Simulation summary

beta-HgS in F-43m, Se substituting for S, 1 in 16; DFT-PBE; calculated HOMO-LUMO gap: 0.000 eV
Sn2SeS3 in P-3m1, sheet, 3 layers; r2SCAN+D3(BJ) (remark: doubtful); harmonic mean of the directional hole effective masses: 0.502 m₀
In7N2P5 in Cm; DFT-PBE; enthalpy of formation: -0.06 eV atom⁻¹
diamond-cubic germanium(001) slab, 7.1 Å film, hydrogen-capped; DFT-PBEsol; calculated E_g: 1.47 eV
L12 ZnPt3(111) slab in No. 221, 6.7 Å film; DFT-PBEsol; mean NN distance: 2.704 angstrom; slab thickness d between the centres of the outermost atoms: 4.580 angstrom; shortest interatomic contact: 2.691 angstrom
CuAgBr2 in P-4m2; DFT (LDA); isotropic shear modulus μ (Hill approximation): 6.99 GPa; Young's modulus (Voigt–Reuss–Hill average): 20.06 GPa; Poisson's ratio ν_H in the Hill approximation: 0.436; speed of sound (longitudinal, polycrystalline): 3.269 km/s; transverse elastic wave velocity in the polycrystal: 1.103 km/s; Debye temperature Θ_D from the average sound velocity: 129.6 K
ordered PbSe0.2Te0.8 in No. 139, Sb atom occupying a Pb lattice site (Sb_{Pb}) (next to 1 Se and 5 Te), 10% Sb; DFT-r2SCAN (remark: doubtful); total magnetization of the cell: 1 μB; largest single-site spin moment (m_max): 0.278 μB
titanium tungsten nitride TiWN in No. 8, Zr atom occupying a Ti lattice site (Zr_{Ti}) (site 1 of 2), 16.7% Zr; DFT-PBEsol; density of states N(E) averaged over approximately E_F ± 0.4 eV: 0.396 states/eV per atom
cotunnite-type strontium dihydride, neutral Li interstitial (Li_{i}), 24-atom cell, H-rich; DFT-r2SCAN; formation enthalpy: 1.86 eV
naquite (iron monosilicide); DFT-r2SCAN (remark: doubtful: it includes the strain energy of another functional's geometry); enthalpy of formation: -0.28 eV atom⁻¹; vs observed: formation enthalpy -75 kJ/mol
ordered Hf0.25Zr0.25Ti0.5N in No. 119, vanadium atom occupying a Ti lattice site (site 2 of 2), 1 in 8; DFT-PBE (remark: doubtful); total magnetization of the cell: 1.476 μB; largest single-site spin moment (m_max): 1.272 μB
GeSiO4 in Cmmm, (010) surface, 9.2 Å film; PBE0@PBE; ionization energy: 9.28 eV